First-principles data

HSEsol gives Ta2TiMo9 (Immm) a N(E) within ~0.4 eV of E_F of 0.427 states/eV per atom.

HSE06 gives La6PAs5 (C2/m) (+1.5% shear strain between [001] and [010]) a N(E) within ~0.4 eV of E_F of 0.058 states/eV per atom.